RbGeBr2I in P4/mmm, at 2 GPa | HSE06 | calculated band gap: 0.34 eV
ε-FeSi in P213, -3% uniaxial strain along [111] | GW (G0W0@PBE) (remark: doubtful: the gap is so narrow that the bands may be crossed or inverted) | calculated band gap: 0.11 eV; vs experiment: unstrained FeSi (B20, P213): band gap = 0.06 eV (approximate value)
SbNbO4 in Cmmm | r²SCAN | calculated band gap: 0.52 eV; vs experiment: SbNbO4 (Pna21): band gap = 3.1 eV (powder)
Ge2As2Te5 in P-3m1, +2.4% biaxial strain in the (0001) plane, other dimensions held | HSEsol | calculated band gap: 0.52 eV
Hg5S4Te in I-4m2, +2% biaxial strain in the (100) plane | r²SCAN | calculated band gap: 0.00 eV
CdMnCl$_{4}$, nanosheet | HSE06 | calculated band gap: 4.70 eV
BaSnZr2O6 in Pmm2 | PBE0@PBE | calculated band gap: 4.84 eV
InB$_{2}$N$_{3}$ in Amm2 | rev-vdW-DF2 | calculated band gap: 0.22 eV